First-principles data

ordered Ba0.5Sr0.5TiO3 in Amm2, biaxially strained by -1.2% in the (001) plane by DFT-HSE06 → calculated band gap 3.5 eV [experimental value: Ba0.5Sr0.5TiO3 (alloy, Pm-3m): optical gap = 3.96 eV (film)]
RuNiAl2 in P4/mmm by LAK → mean atomic volume 13 A^3/atom
NaLaScNbO6 in C2/m, +1% [100] uniaxial strain by DFT-r2SCAN (remark: doubtful) → directionally averaged hole effective mass (harmonic mean) 2.761 m_e
TaAs2 in I4/mmm by SCAN → DOS within ~0.2 eV of E_F 0.416 states/eV per atom, avg. Fermi velocity v_F 9.405 10⁵ m/s